Crystal; System; Method; Remark; Core-level Si 2p binding-energy shift (relative to the mean line inside the Si) [eV]
SiO2 film on the Si(001) substrate in model 4; "Si atom (bonded to 4 O at 1.60 to 1.62 Å; 6.0 Å into the amorphous SiO2 from the interface) in a stack"; HSE06 ΔSCF; "atoms' shifts narrowly missed their lab check; one small model of the interface; the frozen core made Si's shifts 12% too large in test molecules; includes this model's interface dipole"; 3.94